Simulation summary

| Formula | Symmetry | Theory | Result |
|---|---|---|---|
| tetragonal Sc$_{4}$RuCu$_{3}$ | P4/mmm, #123 | r2SCAN | unscreened Drude ħω_p 5.01 eV; lowest plasmon energy 13.33 eV; −Re(ε)/Im(ε) at a wavelength of 633 nm 0.07; percentage of solar radiation absorbed by an opaque slab 43 %; visible transmittance T$_{vis}$ at a film thickness of 10 nm 37 %; hyperbolic bandwidth 0.00 eV |
| tetragonal TbPt2Si2 | #139 | r2SCAN | unscreened Drude ħω_p 5.26 eV; lowest principal unscreened plasma frequency 4.82 eV; −Re(ε)/Im(ε) at a wavelength of 633 nm 0.25; percentage of solar radiation absorbed by an opaque slab 40 %; visible transmittance T$_{vis}$ at a film thickness of 10 nm 35 %; interband ε$_{2}$ averaged over 800–2500 nm 30 |
| orthorhombic CaPtZn | Pnma, #62 | r2SCAN | unscreened Drude ħω_p 4.75 eV; lowest principal unscreened plasma frequency 4.29 eV; lowest plasmon energy 6.98 eV; −Re(ε)/Im(ε) at a wavelength of 633 nm 0.01; percentage of solar radiation absorbed by an opaque slab 41 %; visible transmittance T$_{vis}$ at a film thickness of 10 nm 24 % |
| filled skutterudite CaRu$_{4}$As$_{12}$ | - | r2SCAN | unscreened Drude ħω_p 1.64 eV; lowest plasmon energy 19.72 eV; percentage of solar radiation absorbed by an opaque slab 57 %; visible transmittance T$_{vis}$ at a film thickness of 10 nm 24 %; interband ε$_{2}$ averaged over 800–2500 nm 15 |
| tetragonal LaNb$_{2}$Ru$_{2}$ | I4/mmm, #139 | r2SCAN | unscreened Drude ħω_p 3.86 eV; lowest principal unscreened plasma frequency 3.25 eV; lowest plasmon energy 13.07 eV; percentage of solar radiation absorbed by an opaque slab 44 %; visible transmittance T$_{vis}$ at a film thickness of 10 nm 20 %; hyperbolic bandwidth 0.00 eV |
| rhombohedral YMgRh$_{4}$Sb$_{2}$ | R$\bar{3}$m, #166 | r2SCAN | unscreened Drude ħω_p 4.11 eV; lowest principal unscreened plasma frequency 3.70 eV; lowest plasmon energy 17.62 eV; −Re(ε)/Im(ε) at a wavelength of 633 nm 0.00; percentage of solar radiation absorbed by an opaque slab 45 %; visible transmittance T$_{vis}$ at a film thickness of 10 nm 30 % |
| tetragonal CaRhPN | P4/nmm, #129 | r2SCAN | unscreened Drude ħω_p 3.22 eV; lowest principal unscreened plasma frequency 2.65 eV; lowest plasmon energy 17.86 eV; percentage of solar radiation absorbed by an opaque slab 68 %; visible transmittance T$_{vis}$ at a film thickness of 10 nm 64 %; hyperbolic bandwidth 0.00 eV |
| tetragonal ScNi$_{2}$Ga$_{2}$ | I4/mmm, #139 | r2SCAN | unscreened Drude ħω_p 4.52 eV; lowest principal unscreened plasma frequency 3.61 eV; lowest plasmon energy 14.60 eV; −Re(ε)/Im(ε) at a wavelength of 633 nm 0.34; percentage of solar radiation absorbed by an opaque slab 39 %; visible transmittance T$_{vis}$ at a film thickness of 10 nm 38 % |
| orthorhombic CaYRh$_{2}$Zn | Imm2, #44 | r2SCAN | unscreened Drude ħω_p 4.15 eV; lowest principal unscreened plasma frequency 3.71 eV; lowest plasmon energy 11.90 eV; −Re(ε)/Im(ε) at a wavelength of 633 nm 0.00; percentage of solar radiation absorbed by an opaque slab 46 %; visible transmittance T$_{vis}$ at a film thickness of 10 nm 31 % |
| monoclinic La$_{2}$Rh$_{2}$Ge | C2/c, #15 | r2SCAN | unscreened Drude ħω_p 2.54 eV; lowest principal unscreened plasma frequency 2.31 eV; lowest plasmon energy 12.14 eV; percentage of solar radiation absorbed by an opaque slab 46 %; visible transmittance T$_{vis}$ at a film thickness of 10 nm 24 %; hyperbolic bandwidth 0.00 eV |
| YScIr2 | P4/mmm | r2SCAN | unscreened Drude ħω_p 5.36 eV; lowest principal unscreened plasma frequency 4.74 eV; lowest plasmon energy 11.95 eV; −Re(ε)/Im(ε) at a wavelength of 633 nm 0.81; percentage of solar radiation absorbed by an opaque slab 37 %; visible transmittance T$_{vis}$ at a film thickness of 10 nm 43 % |
| tetragonal YZr$_{2}$InN | P4/mmm, #123 | r2SCAN | unscreened Drude ħω_p 3.52 eV; lowest principal unscreened plasma frequency 3.34 eV; lowest plasmon energy 8.89 eV; percentage of solar radiation absorbed by an opaque slab 48 %; visible transmittance T$_{vis}$ at a film thickness of 10 nm 18 %; hyperbolic bandwidth 0.00 eV |
| tetragonal Ti$_{4}$Nb$_{3}$In | P4/mmm, #123 | r2SCAN | unscreened Drude ħω_p 3.17 eV; lowest principal unscreened plasma frequency 3.10 eV; lowest plasmon energy 18.17 eV; −Re(ε)/Im(ε) at a wavelength of 633 nm 0.30; percentage of solar radiation absorbed by an opaque slab 36 %; visible transmittance T$_{vis}$ at a film thickness of 10 nm 25 % |
| VAgSb | P4/nmm | r2SCAN | unscreened Drude ħω_p 3.47 eV; lowest principal unscreened plasma frequency 0.89 eV; lowest plasmon energy 14.89 eV; percentage of solar radiation absorbed by an opaque slab 46 %; visible transmittance T$_{vis}$ at a film thickness of 10 nm 24 %; hyperbolic bandwidth 0.00 eV |
| monoclinic AuInGa$_{3}$ | P2$_{1}$/m, #11 | r2SCAN | unscreened Drude ħω_p 6.48 eV; lowest principal unscreened plasma frequency 5.58 eV; lowest plasmon energy 12.79 eV; −Re(ε)/Im(ε) at a wavelength of 633 nm 1.1; percentage of solar radiation absorbed by an opaque slab 18 %; visible transmittance T$_{vis}$ at a film thickness of 10 nm 13 % |
| rhombohedral Hf$_{4}$C$_{3}$ | R$\bar{3}$m, #166 | r2SCAN | unscreened Drude ħω_p 3.13 eV; lowest principal unscreened plasma frequency 2.46 eV; lowest plasmon energy 20.33 eV; percentage of solar radiation absorbed by an opaque slab 52 %; visible transmittance T$_{vis}$ at a film thickness of 10 nm 30 %; hyperbolic bandwidth 0.00 eV |
| cubic HfRh$_{2}$Cu | Fm$\bar{3}$m, #225 | r2SCAN | unscreened Drude ħω_p 4.52 eV; lowest plasmon energy 13.88 eV; −Re(ε)/Im(ε) at a wavelength of 633 nm 0.25; percentage of solar radiation absorbed by an opaque slab 42 %; visible transmittance T$_{vis}$ at a film thickness of 10 nm 28 %; interband ε$_{2}$ averaged over 800–2500 nm 39 |
| tetragonal Sc$_{2}$MgSn$_{2}$ | P4/mbm, #127 | r2SCAN | unscreened Drude ħω_p 2.72 eV; lowest principal unscreened plasma frequency 2.59 eV; lowest plasmon energy 13.99 eV; percentage of solar radiation absorbed by an opaque slab 49 %; visible transmittance T$_{vis}$ at a film thickness of 10 nm 29 %; hyperbolic bandwidth 0.00 eV |
| orthorhombic La$_{3}$Cu$_{2}$Ga | Cmmm, #65 | r2SCAN | unscreened Drude ħω_p 3.54 eV; lowest principal unscreened plasma frequency 3.25 eV; lowest plasmon energy 11.29 eV; −Re(ε)/Im(ε) at a wavelength of 633 nm 0.22; percentage of solar radiation absorbed by an opaque slab 39 %; visible transmittance T$_{vis}$ at a film thickness of 10 nm 27 % |
| Nb4InC2Se | P-6m2 | r2SCAN | unscreened Drude ħω_p 4.38 eV; lowest principal unscreened plasma frequency 2.28 eV; lowest plasmon energy 20.75 eV; −Re(ε)/Im(ε) at a wavelength of 633 nm 0.01; percentage of solar radiation absorbed by an opaque slab 43 %; visible transmittance T$_{vis}$ at a film thickness of 10 nm 27 % |
| orthorhombic Mg$_{6}$ZnBi | Amm2, #38 | r2SCAN | unscreened Drude ħω_p 5.54 eV; lowest principal unscreened plasma frequency 4.90 eV; lowest plasmon energy 11.63 eV; −Re(ε)/Im(ε) at a wavelength of 633 nm 1.2; percentage of solar radiation absorbed by an opaque slab 19 %; visible transmittance T$_{vis}$ at a film thickness of 10 nm 15 % |
| LaRhAl3 | I4mm | r2SCAN | unscreened Drude ħω_p 4.66 eV; lowest principal unscreened plasma frequency 3.82 eV; lowest plasmon energy 13.90 eV; −Re(ε)/Im(ε) at a wavelength of 633 nm 0.39; percentage of solar radiation absorbed by an opaque slab 37 %; visible transmittance T$_{vis}$ at a film thickness of 10 nm 31 % |
| tetragonal Ca$_{2}$YSc | P4mm, #99 | r2SCAN | unscreened Drude ħω_p 2.16 eV; lowest principal unscreened plasma frequency 1.39 eV; lowest plasmon energy 10.37 eV; −Re(ε)/Im(ε) at a wavelength of 633 nm 0.89; percentage of solar radiation absorbed by an opaque slab 37 %; visible transmittance T$_{vis}$ at a film thickness of 10 nm 45 % |
| hexagonal MgPdGa | P$\bar{6}$m2, #187 | r2SCAN | unscreened Drude ħω_p 6.50 eV; lowest principal unscreened plasma frequency 4.93 eV; lowest plasmon energy 13.48 eV; −Re(ε)/Im(ε) at a wavelength of 633 nm 0.50; percentage of solar radiation absorbed by an opaque slab 32 %; visible transmittance T$_{vis}$ at a film thickness of 10 nm 26 % |
| tetragonal SrPd$_{4}$Pt$_{2}$ | I4/mmm, #139 | r2SCAN | unscreened Drude ħω_p 4.76 eV; lowest principal unscreened plasma frequency 4.33 eV; −Re(ε)/Im(ε) at a wavelength of 633 nm 0.34; percentage of solar radiation absorbed by an opaque slab 37 %; visible transmittance T$_{vis}$ at a film thickness of 10 nm 29 %; hyperbolic bandwidth 0.00 eV |
| tetragonal BaMg$_{4}$Zn$_{9}$ | I4/mcm, #140 | r2SCAN | unscreened Drude ħω_p 2.94 eV; lowest principal unscreened plasma frequency 2.80 eV; lowest plasmon energy 11.13 eV; −Re(ε)/Im(ε) at a wavelength of 633 nm 0.41; percentage of solar radiation absorbed by an opaque slab 29 %; visible transmittance T$_{vis}$ at a film thickness of 10 nm 14 % |
| Y2ScSi2 | P4/mbm | r2SCAN | unscreened Drude ħω_p 2.44 eV; lowest principal unscreened plasma frequency 2.13 eV; lowest plasmon energy 14.83 eV; percentage of solar radiation absorbed by an opaque slab 52 %; visible transmittance T$_{vis}$ at a film thickness of 10 nm 27 %; hyperbolic bandwidth 0.00 eV |
| tetragonal Nb$_{2}$IrAu | P4/mmm, #123 | r2SCAN | unscreened Drude ħω_p 6.08 eV; lowest principal unscreened plasma frequency 4.24 eV; lowest plasmon energy 12.86 eV; −Re(ε)/Im(ε) at a wavelength of 633 nm 0.11; percentage of solar radiation absorbed by an opaque slab 36 %; visible transmittance T$_{vis}$ at a film thickness of 10 nm 18 % |
| tetragonal ScMg$_{2}$Zr | P4/mmm, #123 | r2SCAN | unscreened Drude ħω_p 3.21 eV; lowest plasmon energy 12.89 eV; −Re(ε)/Im(ε) at a wavelength of 633 nm 0.10; percentage of solar radiation absorbed by an opaque slab 41 %; visible transmittance T$_{vis}$ at a film thickness of 10 nm 20 %; hyperbolic bandwidth 0.00 eV |
| DyIr2Si2 | I4/mmm | r2SCAN | unscreened Drude ħω_p 4.51 eV; lowest principal unscreened plasma frequency 3.90 eV; percentage of solar radiation absorbed by an opaque slab 47 %; visible transmittance T$_{vis}$ at a film thickness of 10 nm 32 %; interband ε$_{2}$ averaged over 800–2500 nm 23 |
| tetragonal SrCaBi$_{2}$ | P4/mmm, #123 | r2SCAN+rVV10 | unscreened Drude ħω_p 6.11 eV; lowest principal unscreened plasma frequency 2.02 eV; lowest plasmon energy 10.84 eV; −Re(ε)/Im(ε) at a wavelength of 633 nm 0.16; percentage of solar radiation absorbed by an opaque slab 37 %; visible transmittance T$_{vis}$ at a film thickness of 10 nm 61 % |
| Sr2MnFeO6 | Fm-3m | r2SCAN+U | unscreened Drude ħω_p 3.23 eV; lowest plasmon energy 1.52 eV; photon-energy span of the clear window above the plasmon 0.00 eV; percentage of solar radiation absorbed by an opaque slab 66 %; visible transmittance T$_{vis}$ at a film thickness of 10 nm 72 %; interband ε$_{2}$ averaged over 800–2500 nm 4.7 |